DFT results

compound	case	method	remark	Ga 1s binding energy shift without final-state effects, relative to the Ga average in the defect-free film [eV]	Ga 1s binding energy shift in the initial-state approximation, relative to the same atom without the defect [eV]
low-density a-InGaZnO$_{4}$ model with ρ = 5.24 g·cm⁻³	Ga atom (bonded to 4 O; 3.77 Å from the defect) at an O vacancy (charge 0; the missing O was bonded to 2 In, 1 Ga and 1 Zn; nearest metals Ga at 1.6 Å, Zn at 1.7 Å, In at 2.5 Å, In at 3.2 Å and Ga at 3.8 Å)	r2SCAN	not checked against measurements; a learned potential made the glass; with the core hole its sign may differ	-0.05	-0.04